First-principles data

## Cs2MnCuI6 (space group P-3m1)
PBE results
magnetic moment per atom: 0.40 μB/atom

## Nb2RuCo (space group P4/mmm)
PBEsol results
remark: not the ground state; doubtful
magnetic moment per atom: 0.38 μB/atom

## Co2 Ge1 Hf1 Si1 (space group Pbcm)
PBE results
magnetic moment per atom: 0.00 μB/atom

## LaGdO3 (space group P3m1)
LDA results
magnetic moment per atom: 1.40 μB/atom

## Sr3FeWO7 (strontium iron tungsten oxide) (space group I4mm)
PBE results
magnetic moment per atom: 0.32 μB/atom

## intermetallic GdY2Zn4Sn4 (space group Immm)
PBE+U results
magnetic moment per atom: 0.00 μB/atom

## lithiophilite (lithium manganese phosphate)
HSEsol results
remark: not the ground state
magnetic moment per atom: 0.71 μB/atom

## Ba2 Mn2 O1 Sb2 (space group P63/mmc)
r2SCAN results
remark: not the ground state
magnetic moment per atom: 1.42 μB/atom